DFT results

compound & space group & functional & remark & calculated band gap [eV] \\
\hline
ZrP2O6F2 & P-3m1 & HSEsol & - & 6.02 \\
monoclinic CsFeI$_2$Br & C2/m & HISS & doubtful: it relaxed to a cell whose proportions differ from the given one's by over 8% & 4.29 \\